DFT results

With HSE06+D3, we obtain for Al2GaP3 (Cc) a theoretical electronic band gap of 2.22 eV.
Calculations on SbS (P-3m1) with HSE06 hybrid DFT yield a theoretical electronic band gap of 0.00 eV.
Calculations on BiScO3 (R3c) with DD-r2SCANH with spin-orbit coupling yield a theoretical electronic band gap of 4.36 eV.
With G0W0 with spin-orbit coupling, we obtain for HfSr2O4 (Pbam) a theoretical electronic band gap of 5.66 eV.
Calculations on alpha-MoMnO4 with HSE06 hybrid DFT yield a theoretical electronic band gap of 3.34 eV.
Calculations on CuCa (P21/m) with r2SCAN meta-GGA yield a theoretical electronic band gap of 0.00 eV.
Calculations on cadmoselite (CdSe) with HSE06 hybrid DFT yield a theoretical electronic band gap of 1.58 eV. Experimentally, CdSe (P63mc) has a band gap of 1.7 eV (300 K).
Calculations on Rb3InSb2 (Ibam) with r2SCAN meta-GGA yield a theoretical electronic band gap of 0.92 eV.